Q: What does HSE06+D3 give for an atomically thin sheet of Se3TeZr2 in #12 (1L)?
A: The electron affinity is 4.92 eV.

Task: estimate the SevenNet-l3i5 (machine-learned potential) result for a neutral Ge antisite on the N site in Ca3GeN in #221 (35-atom host supercell, chemical potentials taken from the elemental phases).
Answer: formation energy 3.00 eV